DFT (PBE) run on orthorhombic ZrNb3 (Cmmm), -1.2% biaxial strain in the (001) plane finished: DOS within ~0.2 eV of EF = 1.571 states/eV per atom, average Fermi velocity = 3.601 10⁵ m/s
DFT (PBE) run on monoclinic TiHfCN (Cm) finished: DOS within ~0.2 eV of EF = 0.318 states/eV per atom
revTPSS run on trigonal V6PN2 (P-31m) finished: DOS within ~0.2 eV of EF = 0.680 states/eV per atom
DFT (PBE) run on trigonal Ga2S2Se (P-3m1), at 1.5 GPa finished: DOS within ~0.2 eV of EF = 0.442 states/eV per atom
RPBE run on rhombohedral Hf3W3Ga2 (R32), +1.5% biaxial strain in the (0001) plane finished: DOS within ~0.2 eV of EF = 0.991 states/eV per atom
LDA (VWN) run on L12 LaPd3 (Pm-3m), -1% biaxial strain in the (001) plane (remark: doubtful) finished: DOS within ~0.2 eV of EF = 0.237 states/eV per atom
PW91 run on rhombohedral NiPd (R-3m) finished: DOS within ~0.2 eV of EF = 1.484 states/eV per atom, average Fermi velocity = 3.054 10⁵ m/s, spin polarization near the Fermi level = -75.09 %, max. atomic spin moment ms = 0.823 Bohr magnetons
DFT-LDA run on tetragonal MnFePtNi (P4mm) finished: DOS within ~0.2 eV of EF = 1.189 states/eV per atom, average Fermi velocity = 2.652 10⁵ m/s, spin polarization near the Fermi level = -9.64 %, max. atomic spin moment ms = 3.030 Bohr magnetons
DFT (PBEsol) run on tetragonal Sr2NbTiO6 (P4/mmm), +3% biaxial strain in the (110) plane, other dimensions held (remark: doubtful: the k-mesh, or the interpolation on it, may be too coarse) finished: DOS within ~0.2 eV of EF = 0.209 states/eV per atom
r2SCAN meta-GGA run on Mn2Sb2Te5 (P-3m1), no spin finished: DOS within ~0.2 eV of EF = 0.743 states/eV per atom
r2SCAN meta-GGA run on trigonal PdPtS2 (P-3m1) finished: DOS within ~0.2 eV of EF = 0.380 states/eV per atom
DFT-LDA run on InSb3SeTe5 (Cm), on the lattice of BiSb3SeTe5 (remark: doubtful) finished: DOS within ~0.2 eV of EF = 0.193 states/eV per atom